Within RPBE ΔSCF on r²SCAN+rVV10 geometries, an O atom (bonded to P, and to 2 Mo of the surface) of intact adsorbed BuPO3H2 on clean (110) surface of molybdenum (adsorbate coverage of 0.65 per nm²) (remark: its lab check passed, but had no case like this) is found to have a core-level O 1s binding energy (from the Fermi level, calibrated to one measured line) of 532.31 eV.
Within r²SCAN+rVV10, tetragonal (P42/nmc) Hf0.5Zr0.5O2 with Mg on 6.25% of the cation sites and Ta on 12.5% of the cation sites (stress-free, one quasi-random Hf13Zr13Ta4Mg2O64 cell) (remark: the tetragonal cell is distorted, and is tetragonal only on average) is found to have a density of 8.325 g/cm³ and an effective polar phonon frequency of 210 cm-1.
HCl-exposed β-Si3N4(0001) with 6.0 OH/nm² and 6.0 NH/nm², after 4.0 HCl/nm² had adsorbed (simulation cell with a 1.50 nm² cross-section parallel to the surface) was studied in RPBE//r²SCAN+rVV10 (remark: a rebuilt layer, which a real surface needn't reach; the starting surface has a lower form), where its shift of the vacuum level from the unmodified surface (against the potential deep in the slab) equals 0.21 eV.
a parallel-oriented InS-on-ZrSe2 heterobilayer (GaSe-type InS), AbC-BccB (stacking notation starts at the bottom, capitals mark anions, common in-plane lattice imposed on the layers) was studied in LDA (remark: not checked against measurements), where its energy relative to AbC AbbA stacking equals 28.37 meV per unit cell, its interlayer spacing between the facing atomic planes equals 2.964 Å, its electrostatic potential step (vacuum above minus below) equals -48.4 mV, its interlayer shear mode of rigid layers equals 11.1 cm-1 and its interlayer breathing mode of rigid layers equals 30.1 cm-1.